Within r²SCAN, Zn₁₆Ni₇Ti₆ [Fm3̄m, No. 225] is found to have a volume of 13.6 Å³/atom.
Within r²SCAN, Ag₂Mg₆Y [P4/mmm, No. 123] is found to have a volume of 22.3 Å³/atom.
AuPt₅Fe₄ [P4/mmm, No. 123] was studied in r²SCAN, where its volume equals 14.4 Å³/atom.
Within r²SCAN, Y4RuPt [C2/c] is found to have a volume of 25.6 Å³/atom.
InSi₂₃ [Pm3̄n, No. 223] was studied in r²SCAN, where its volume equals 22.2 Å³/atom.
AuPt₂Pd₉ [P4/mmm, No. 123] was studied in r²SCAN, where its volume equals 15.2 Å³/atom.
Within r²SCAN, ZnAgMg [P6̄m2, No. 187] is found to have a volume of 17.3 Å³/atom.
Within r2SCAN+U, CdIn2NpCl8 [P2/m] is found to have a volume of 32.0 Å³/atom.
Zn₂AuAg₆ [C2/m, No. 12] was studied in r²SCAN, where its volume equals 16.6 Å³/atom.
Pu₃AlTl₂O₁₂ [C2/m, No. 12] was studied in r²SCAN, where its volume equals 16.6 Å³/atom.
MnCs₂H₆ [P6₃mc, No. 186] was studied in r²SCAN, where its volume equals 18.8 Å³/atom.
Within r2SCAN+rVV10, CdTl₃Li₃Br₈ [R3̄m, No. 166] is found to have a volume of 28.4 Å³/atom.